Simulation summary

Formula; Space group; Functional; Remark; Energy relative to the composition-weighted average of LaZn3Si2 and LaZn3Pb2 in their P6/mmm forms [meV per atom]
La2Zn6PbSi3; P-6m2; r2SCAN; doubtful: the cell and its end members may not have kept one structure; 25.87